RPA@r²SCAN predicts that Ba2SiGeN4 (I-4) has an energy of mixing from BaSiN2 and BaGeN2 in the I-42d structure of 9.175 meV/atom.
GGA-PBEsol predicts that the (110) face of Mg3HfPd4 intermetallic (P4/mmm) (4.6-Å-thick slab) has a density of states within about 0.2 eV of the Fermi level of 0.516 states/eV per atom.
HSE12s predicts that a neutral titanium-site vacancy in Ti4Nb4Rh intermetallic (I4/mmm) (cell size N_atoms = 27) has a density of states within about 0.4 eV of the Fermi level of 1.029 states/eV per atom.
r²SCAN predicts that neutral carbon at an interstitial site in Au2Cu3Zn3 intermetallic (Pmmm) (cell size N_atoms = 32) has a largest shift of a host atom of 0.121 Å.